Simulation summary

| Crystal | Space group | System | Method | Result |
|---|---|---|---|---|
| (110) MnAu$_{2}$ surface | I4/mmm | film thickness 7.1 Å | PBEsol | mean distance to the nearest neighbour 2.735 Å; distance between the film's outermost nuclei 4.745 Å; shortest distance between two atoms 2.722 Å |
| rhombohedral Sb | R-3m | (0001) surface, 14.7 Å film | PBEsol | mean distance to the nearest neighbour 2.914 Å; distance between the film's outermost nuclei 12.64 Å; shortest distance between two atoms 2.913 Å |
| (11-20) MgZnO$_{2}$ surface | R3m | film thickness 8.2 Å | PBE | mean distance to the nearest neighbour 1.941 Å; distance between the film's outermost nuclei 6.585 Å; shortest distance between two atoms 1.872 Å |
| rock-salt YAs | Fm-3m | (001) surface, 17.2 Å film | r2SCAN | mean distance to the nearest neighbour 2.882 Å; distance between the film's outermost nuclei 14.67 Å; shortest distance between two atoms 2.823 Å |
| MoSSe | Pnma | freestanding sheet, 1 ML | r2SCAN+D3(BJ) | mean distance to the nearest neighbour 2.440 Å; height between the outermost atoms 3.415 Å; lattice constant a 3.236 Å; lattice constant b 5.595 Å |
| (10-10) NiPt surface | R-3m | film thickness 3.9 Å | PBE | mean distance to the nearest neighbour 2.504 Å; distance between the film's outermost nuclei 2.532 Å; shortest distance between two atoms 2.441 Å |
| (100) SnSiO$_{4}$ surface | P-42$_{1}$m | film thickness 6.8 Å | PBE | mean distance to the nearest neighbour 1.756 Å; distance between the film's outermost nuclei 6.550 Å; shortest distance between two atoms 1.651 Å |
| (11-20) In$_{5}$N$_{2}$As$_{3}$ surface | R3m | film thickness 4.0 Å | PBEsol | mean distance to the nearest neighbour 2.275 Å; distance between the film's outermost nuclei 3.115 Å; shortest distance between two atoms 2.066 Å |
| (10-10) Co$_{2}$AlPb$_{2}$ surface | P-3m1 | film thickness 10.4 Å | LDA | mean distance to the nearest neighbour 2.455 Å; distance between the film's outermost nuclei 9.077 Å; shortest distance between two atoms 2.291 Å |
| PtS | P42/mmc | (101) surface, 12.2 Å film | PBE | mean distance to the nearest neighbour 2.297 Å; distance between the film's outermost nuclei 10.51 Å; shortest distance between two atoms 2.246 Å |
| (010) TiPdSi$_{2}$ surface | P2$_{1}$/m | film thickness 5.3 Å | PBEsol | mean distance to the nearest neighbour 2.428 Å; distance between the film's outermost nuclei 4.000 Å; shortest distance between two atoms 2.372 Å |
| (110) aluminum tantalate surface | I4$_{1}$md | film thickness 9.2 Å | r2SCAN | mean distance to the nearest neighbour 1.868 Å; distance between the film's outermost nuclei 8.793 Å; shortest distance between two atoms 1.841 Å |
| (10-10) GaAl$_{5}$N$_{6}$ surface | P31m | film thickness 14.1 Å | PBE | mean distance to the nearest neighbour 1.874 Å; distance between the film's outermost nuclei 12.70 Å; shortest distance between two atoms 1.792 Å |
| (010) Pd$_{2}$Pt$_{4}$Ge$_{3}$ surface | Amm2 | film thickness 11.5 Å | PBE | mean distance to the nearest neighbour 2.504 Å; distance between the film's outermost nuclei 9.918 Å; shortest distance between two atoms 2.403 Å |
| (10-10) ScInGa$_{2}$O$_{6}$ surface | P-3m1 | film thickness 8.6 Å | PBEsol | mean distance to the nearest neighbour 1.950 Å; distance between the film's outermost nuclei 7.991 Å; shortest distance between two atoms 1.814 Å |
| (110) WMo$_{3}$ surface | P4/mmm | film thickness 8.9 Å | PBEsol | mean distance to the nearest neighbour 2.649 Å; distance between the film's outermost nuclei 6.518 Å; shortest distance between two atoms 2.641 Å |